Computed values

With rev-vdW-DF2, we obtain for CHCHC adsorbed on Ni/Si-terminated NiSi(111) (remark: this method missed its lab check) a formation energy (against CH4(g) and H2(g)) of 3.38 eV.